First-principles data

| Formula | System | Functional | Remark | Result |
|---|---|---|---|---|
| bare Si(100), with buckled dimers (p(2×2)) | C atom (bonded to 2 H, C and Ga; C-C 1.53 Å, C-Ga 2.00 Å; one of 2 alike) of intact adsorbed GaEt3, coverage 0.85 per nm² | r2SCAN on r2SCAN+rVV10 geometries | at best metastable, as a reacted form is lower | C Bader charge (ground state) -0.30 e; final-state Bader charge of C, including the core-hole charge -1.13 e; adsorbate Bader electron gain in the core-hole state (overstates charge transfer) 0.25; range (max − min) of C 1s shifts over like atoms in the initial-state approximation 0.23 eV |
| a-SiO2 (4.1 Si-CH3/nm²) | surface C atom (bonded to 2 H and Si, and to C of the adsorbate; 1.5 Å below the adsorbate-free surface's top heavy atom) beside reacted CF2 (turned into CHF2 (with H from the slab, on C)), θ = 0.69 nm⁻² | r2SCAN on r2SCAN+rVV10 geometries | one small patch, and a learned potential made the glass; other products may be lower | C Bader charge (ground state) -0.71 e; final-state Bader charge of C, including the core-hole charge -1.41 e |